First-principles data

Calculations on Sn2GeSe6 (space group P-31m) with SevenNet-0+D3(BJ) (machine-learned potential) yield a stiffness matrix element C44 of 3.21 GPa.